Simulation summary

RPA@r2SCAN predicts that Ca$_{2}$PdPtH$_{8}$ (C2/m, No. 12) has a ΔH$_{mix}$ relative to CaPtH$_{4}$ (Immm) and CaPdH$_{4}$ (Immm) of 0.801 meV/atom.